Calculated properties

Calculations on a two-dimensional (2D) nanosheet of Sn3H with RPBE yield an electronic density of states near the Fermi level (within about 0.2 eV) of 0.026 states/eV per atom.

With r²SCAN, we obtain for the (110) surface of Sn (Fm-3m) (3.4 Å film) (remark: doubtful) an electronic density of states near the Fermi level (within about 0.2 eV) of 0.606 states/eV per atom.

Calculations on the (0001) surface of CoTiO3 (R-3) (18.4 Å film) with GGA-PBEsol yield an electronic density of states near the Fermi level (within about 0.2 eV) of 0.689 states/eV per atom, a spin polarisation in the vicinity of the Fermi level of -100 % and a highest spin moment of any atom of 2.392 μB.

Calculations on the (10-10) surface plane of SiC (P63/mmc, #194) (12.5-Å-thick slab) with PW91 yield an electronic density of states near the Fermi level (within about 0.2 eV) of 0.377 states/eV per atom.